DFT results

| formula | space group | case | theory | result |
|---|---|---|---|---|
| Bi$_6$O$_8$S | R$\bar{3}$ | - | the study of doping limits (r2SCAN, against HSE06's band edges) | p-type doping limit above the VBM 1.67 eV |
| Th$_3$SrAs$_4$ | Pmmm | - | r2SCAN+rVV10 | shear modulus of elasticity 50 GPa; Young modulus 127 GPa |
| AlGaSb$_2$ | R3m | beryllium atom occupying an aluminum lattice site | the study of a defect (r2SCAN, against HSE06's band edges) | defect formation energy E$_f$ (E$_F$ at midgap, most favorable chemical potentials) 0.09 eV |
| SrLaCu4 | Pmmm | - | DFT-r2SCAN | formation energy -0.1 eV per atom |
| La2SnTe | I41/amd | (105) surface | r2SCAN+rVV10 | work function φ 3.4 eV |
| W$_{15}$TaB$_{16}$ | C2 | - | DFT-r2SCAN | shear modulus of elasticity 207 GPa; Young modulus 521 GPa |
| Al$_4$Fe$_3$Mn | P4/mmm | - | DFT-r2SCAN | average volume per atom 13 Å³/atom |
| A15 SnNb$_3$ | - | (210) face | r2SCAN+rVV10 | surface energy per unit area 2.3 J/m^2 |